a-InGaZnO$_4$ (cooling rate 270 K/ps), In atom (bonded to 5 O; 3.93 Å from the defect) at an O vacancy (charge +2; the missing O was bonded to 1 In, 1 Ga and 2 Zn; nearest metals Ga at 2.2 Å, In at 2.4 Å, Zn at 2.7 Å, Zn at 2.9 Å and Ga at 3.3 Å)
functional: r2SCAN
remark: not checked against measurements; a learned potential made the glass; without the cell's charged background, about 0.2 eV higher per unit of positive charge; with the core hole its sign may differ
initial-state In 1s core-level binding energy shift relative to the In average in the defect-free film: -0.23 eV
initial-state chemical shift of the In 1s XPS binding energy from the same atom's defect-free value: 0.11 eV

amorphous indium gallium zinc oxide with an atomic ratio of In:Ga:Zn = 1:2:1, In atom (bonded to 5 O and 1 H; to 5 O without the defect; 1.98 Å from the defect) at interstitial H (charge -1; as H on metal; nearest metals Zn at 1.7 Å, In at 2.0 Å, In at 2.6 Å, Zn at 3.0 Å and Ga at 3.1 Å)
functional: r2SCAN
remark: not checked against measurements; a learned potential made the glass; usually not the lowest form at this charge; without the cell's charged background, about 0.2 eV higher per unit of positive charge; with the core hole its sign may differ
initial-state In 1s core-level binding energy shift relative to the In average in the defect-free film: 0.46 eV
initial-state chemical shift of the In 1s XPS binding energy from the same atom's defect-free value: 0.11 eV

non-crystalline In-Ga oxide of metal composition In:Ga = 1:1, In atom (bonded to 6 O; to 5 O without the defect; 3.12 Å from the defect) at interstitial H (charge -1; as H on metal; nearest metals Ga at 1.8 Å, In at 2.0 Å, In at 2.7 Å, In at 3.1 Å and In at 3.4 Å)
functional: r2SCAN
remark: not checked against measurements; a learned potential made the glass; usually not the lowest form at this charge; includes a lasting rearrangement of the glass; without the cell's charged background, about 0.2 eV higher per unit of positive charge; with the core hole its sign may differ
initial-state In 1s core-level binding energy shift relative to the In average in the defect-free film: 0.30 eV
initial-state chemical shift of the In 1s XPS binding energy from the same atom's defect-free value: 0.06 eV

non-crystalline In-Zn oxide of metal composition In:Zn = 1:3, In atom (bonded to 6 O; 2.60 Å from the defect) at interstitial H (charge -1; as a hydroxyl; nearest metals Zn at 2.2 Å, Zn at 2.4 Å, Zn at 2.4 Å, In at 2.6 Å and Zn at 2.7 Å)
functional: r2SCAN
remark: not checked against measurements; a learned potential made the glass; it may ionize in a larger cell; metals trap two of the electrons, and in HSE06 such forms are almost never as stable as charge +1; includes a lasting rearrangement of the glass; without the cell's charged background, about 0.2 eV higher per unit of positive charge; with the core hole its sign may differ
initial-state In 1s core-level binding energy shift relative to the In average in the defect-free film: -0.49 eV
initial-state chemical shift of the In 1s XPS binding energy from the same atom's defect-free value: -0.55 eV

amorphous indium gallium zinc oxide with an atomic ratio of In:Ga:Zn = 5:1:3, In atom (bonded to 6 O; 3.17 Å from the defect) at an O vacancy holding two H (charge +2; as one H on metal and a hydroxyl; the missing O was bonded to 2 In and 1 Zn; nearest metals In at 2.0 Å, In at 2.1 Å, Zn at 2.3 Å, In at 3.2 Å and Zn at 3.3 Å)
functional: r2SCAN
remark: not checked against measurements; a learned potential made the glass; without the cell's charged background, about 0.2 eV higher per unit of positive charge; with the core hole its sign may differ
initial-state In 1s core-level binding energy shift relative to the In average in the defect-free film: 0.01 eV
initial-state chemical shift of the In 1s XPS binding energy from the same atom's defect-free value: 0.08 eV

amorphous In-Ga-Zn oxide (In:Ga:Zn = 4:2:3), In atom (with a share of the trapped electrons; neighbours O at 2.06, 2.11, 2.22 and 2.36 Å; nearest metal In at 2.72 Å; 3.79 Å from the defect) at interstitial H (charge -1; as a hydroxyl; nearest metals Zn at 2.4 Å, Ga at 2.5 Å, Zn at 3.0 Å, In at 3.2 Å and Ga at 3.3 Å)
functional: r2SCAN
remark: not checked against measurements; a learned potential made the glass; it may ionize in a larger cell; metals trap two of the electrons, and in HSE06 such forms are almost never as stable as charge +1; includes a lasting rearrangement of the glass; without the cell's charged background, about 0.2 eV higher per unit of positive charge; with the core hole its sign may differ
initial-state In 1s core-level binding energy shift relative to the In average in the defect-free film: -0.04 eV
initial-state chemical shift of the In 1s XPS binding energy from the same atom's defect-free value: -0.22 eV

non-crystalline In-Zn oxide of metal composition In:Zn = 2:1, In atom (bonded to 5 O; 3.04 Å from the defect) at interstitial H (charge -1; as H on metal; nearest metals In at 1.8 Å, In at 1.9 Å, Zn at 2.9 Å, In at 3.0 Å and Zn at 3.4 Å)
functional: r2SCAN
remark: not checked against measurements; a learned potential made the glass; usually not the lowest form at this charge; without the cell's charged background, about 0.2 eV higher per unit of positive charge; with the core hole its sign may differ
initial-state In 1s core-level binding energy shift relative to the In average in the defect-free film: -0.03 eV
initial-state chemical shift of the In 1s XPS binding energy from the same atom's defect-free value: -0.19 eV

amorphous indium gallium zinc oxide with an atomic ratio of In:Ga:Zn = 10:1:1, In atom (with a share of the trapped electrons; neighbours O at 2.15, 2.21, 2.24, 2.27 and 2.42 Å; nearest metal In at 3.20 Å; 1.81 Å from the defect) at an O vacancy (charge 0; the missing O was bonded to 3 In; nearest metals In at 1.8 Å, In at 1.8 Å, In at 3.0 Å, In at 3.2 Å and In at 3.5 Å)
functional: r2SCAN
remark: not checked against measurements; a learned potential made the glass; with the core hole its sign may differ
initial-state In 1s core-level binding energy shift relative to the In average in the defect-free film: 0.39 eV
initial-state chemical shift of the In 1s XPS binding energy from the same atom's defect-free value: 0.44 eV

amorphous indium gallium zinc oxide with an atomic ratio of In:Ga:Zn = 3:1:1, In atom (bonded to 6 O; to 5 O without the defect; 3.78 Å from the defect) at an O vacancy (charge +2; the missing O was bonded to 2 In, 1 Ga and 1 Zn; nearest metals Zn at 2.1 Å, In at 2.4 Å, Ga at 2.5 Å, In at 2.7 Å and Zn at 3.3 Å)
functional: r2SCAN
remark: not checked against measurements; a learned potential made the glass; includes a lasting rearrangement of the glass; without the cell's charged background, about 0.2 eV higher per unit of positive charge; with the core hole its sign may differ
initial-state In 1s core-level binding energy shift relative to the In average in the defect-free film: -0.01 eV
initial-state chemical shift of the In 1s XPS binding energy from the same atom's defect-free value: 0.17 eV

amorphous indium gallium zinc oxide with an atomic ratio of In:Ga:Zn = 5:1:6, In atom (bonded to 5 O and 1 H; to 6 O without the defect; 1.93 Å from the defect) at an O vacancy holding one H (charge +1; as H on metal; the missing O was bonded to 1 In and 3 Zn; nearest metals Zn at 1.8 Å, In at 2.1 Å, Zn at 2.4 Å, Zn at 2.4 Å and In at 3.6 Å)
functional: r2SCAN
remark: not checked against measurements; a learned potential made the glass; without the cell's charged background, about 0.2 eV higher per unit of positive charge; with the core hole its sign may differ
initial-state In 1s core-level binding energy shift relative to the In average in the defect-free film: -0.03 eV
initial-state chemical shift of the In 1s XPS binding energy from the same atom's defect-free value: 0.38 eV

non-crystalline In-Zn oxide of metal composition In:Zn = 1:1, In atom (neighbours O at 2.16, 2.20, 2.22, 2.23 and 2.23 Å; H at 1.90 Å; nearest metal In at 3.19 Å; 1.9 Å from the defect) at an O vacancy holding two H (charge 0; as two H on metals; the missing O was bonded to 4 In; nearest metals In at 2.1 Å, In at 2.1 Å, In at 2.3 Å, In at 2.5 Å and In at 3.5 Å)
functional: r2SCAN
remark: not checked against measurements; a learned potential made the glass; includes a lasting rearrangement of the glass; with the core hole its sign may differ
initial-state In 1s core-level binding energy shift relative to the In average in the defect-free film: 0.27 eV
initial-state chemical shift of the In 1s XPS binding energy from the same atom's defect-free value: 0.24 eV

non-crystalline In-Ga oxide of metal composition In:Ga = 2:1, In atom (bonded to 5 O; to 6 O without the defect; 3.67 Å from the defect) at an O vacancy (charge +2; the missing O was bonded to 1 In and 2 Ga; nearest metals Ga at 2.1 Å, In at 2.4 Å, Ga at 2.6 Å, In at 3.3 Å and In at 3.3 Å)
functional: r2SCAN
remark: not checked against measurements; a learned potential made the glass; without the cell's charged background, about 0.2 eV higher per unit of positive charge; with the core hole its sign may differ
initial-state In 1s core-level binding energy shift relative to the In average in the defect-free film: -0.09 eV
initial-state chemical shift of the In 1s XPS binding energy from the same atom's defect-free value: 0.04 eV